DFT results

ScIrCoIn (space group F$\bar{4}$3m, #216), (110) surface plane, 8.9 Å film
functional: vdW-DF
remark: doubtful: it includes the strain energy of another functional's geometry
surface energy: 1.44 J/m²

Zr2Ta3Si4 (space group P21/c), (010) surface, 10.2 Å film
functional: PBEsol
surface energy: 2.77 J/m²

NiSn$_2$ (space group Pnma, #62), (010) surface plane, 6.0 Å film
functional: r2SCAN+rVV10
surface energy: 0.94 J/m²

TaNi4Ga (space group C2/m), (100) surface, 6.4 Å film
functional: MACE-MPA-0 (machine-learned potential)
surface energy: 1.81 J/m²

Ta$_2$AgAl$_3$ (space group P6$_3$/mmc, #194), (10$\bar{1}$0) surface plane, 9.0 Å film
functional: PBEsol
surface energy: 2.17 J/m²

CoNiCu$_3$ (space group R3m, #160), (11$\bar{2}$0) surface plane, 6.2 Å film
functional: EAM (force field)
surface energy: 1.88 J/m²

MoSiC$_2$ (space group R3m, #160), (11$\bar{2}$0) surface plane, 4.6 Å film
functional: PBEsol
surface energy: 2.06 J/m²

Fe$_5$Ni$_6$Ge (space group Immm, #71), (001) surface plane, 15.7 Å film
functional: PBEsol
surface energy: 2.87 J/m²